[PBEsol] BaCaW2O8 (I-4): ΔHf = -2.67 eV per atom
[PBE] rhombohedral Sc₂InGaO₆ (R3): ΔHf = -2.62 eV per atom
[BLYP+D3(BJ)] CdZnTe2 (Pmn21) (remark: doubtful: it includes the strain energy of another functional's geometry): ΔHf = -0.28 eV per atom
[PBEsol] cubic NaBiF₆ (sodium hexafluorobismuthate) (Fm-3m): ΔHf = -2.16 eV per atom